r2SCAN meta-GGA predicts that one Cl atom replacing one O atom in a-InGaZnO4 at a reduced density of 5.53 g/cm³ (original O-site coordination: Ga, Zn and In at 1.85, 1.93 and 2.14 Å, respectively) (remark: a learned potential made the glass; not checked against measurements; one site in one model; the ion has left its site, so it's more like an interstitial near a neutral vacancy; includes a lasting rearrangement of the glass) has a (-/+) thermodynamic transition level below the conduction band edge of -0.50 eV.